Calculated properties

r2SCAN meta-GGA gives CoBiAs (P21/c) an average Bader volume of Co of 12.4 Å^3, an average Bader volume of Bi of 24.2 Å^3 and an average Bader volume of As of 19.9 Å^3.

r2SCAN meta-GGA gives LaAl2C2 (P-3m1) a B0 of 142 GPa.

r2SCAN meta-GGA predicts that Ag6GaSb (P4/mmm) (remark: metallic, and in good metals electrons carry most of the heat) has a bulk modulus divided by modulus of rigidity of 4.01, a vl of 3.58 km s⁻¹, a speed of sound (transverse waves) of 1.55 km s⁻¹, an average sound speed v_avg of 1.75 km s⁻¹, a Debye temperature TD of 198 K and a minimum lattice thermal conductivity κ_min of 0.54 W m⁻¹ K⁻¹.

r2SCAN meta-GGA gives tau-Co20Al3B6 a G of 109 GPa, a Young modulus of 280 GPa, a Poisson coefficient of 0.29, a ρ_calc of 7.82 g cm⁻³, a bulk modulus B of 223 GPa and a universal anisotropy of 0.25.

r2SCAN meta-GGA predicts that Ca3Ni7B2 (R-3m) has an Im ε_inter at ħω = 3 eV of 9.1 and an Im ε_inter at ħω = 5 eV of 6.2.

r2SCAN+rVV10 gives Bi3AuSe2 (P-3m1) a real part of the relative permittivity at 633 nm of -12 and an imaginary part of the dielectric function at 633 nm of 42.

r2SCAN meta-GGA predicts that Mg3Ga8 (C2/m) has a formation enthalpy of 0.0 eV per atom.

r2SCAN meta-GGA gives PdAgZn2 (P2/m) a first-neighbor distance r(Pd–Zn) of 2.61 Å and a first-neighbor distance r(Ag–Zn) of 2.68 Å.

r2SCAN meta-GGA predicts that Nb6VMo (I4/mmm) has an absorption cross section per unit volume of a small sphere in water from 400 to 700 nm of 12 μm²/μm³ and an absorption cross section per unit volume of a small sphere in water from 700 to 1350 nm of 4.1 μm²/μm³.

r2SCAN+U predicts that Cr2RhWO8 (Cmmm) has a size of the spin moment per chromium atom with spin-orbit interaction included of 2.27 μ_B and a size of the spin moment per rhodium atom with spin-orbit interaction included of 0.29 μ_B.

r2SCAN meta-GGA predicts that AgAlSiO4 (I-4) has an ab-plane effective electron mass of 0.47 m_0 and an electron effective mass along the c axis of 0.49 m_0.

r2SCAN+U gives SrPuO2(SeO3)2 (P-1) a VBM offset between the two spin channels of 0.02 eV and an opposite-spin CBM relative to the overall CBM of 0.35 eV.

r2SCAN meta-GGA predicts that Pd12AgAl3 (P4/mmm) has a free-carrier plasma energy without interband screening of 4.21 eV, an unscreened plasma energy (minimum over polarisation directions) of 4.15 eV, a LSPR quality factor −ε′/ε″ (λ = 633 nm) of 0.41, a solar-weighted absorptance of an optically thick sample of 33 %, a visible light transmittance of a 10 nm film of 23 % and a width of the photon-energy range with hyperbolic dispersion of 0.00 eV.

r2SCAN meta-GGA predicts that Pa2UO7 (R-3m) has a magnetic moment of 0.2 μ_B/atom.

r2SCAN meta-GGA predicts that Pd4Pt3Zn2 (C2/m) has an average Bader volume of Pd of 14.8 Å^3, an average Bader volume of Pt of 17.3 Å^3 and an average Bader volume of Zn of 10.4 Å^3.

r2SCAN+rVV10 predicts that Sr3As (R-3m) has a worst-axis ρ0λ of 132 ×10⁻¹⁶ Ω m² and a spin polarisation of the current of -31 %.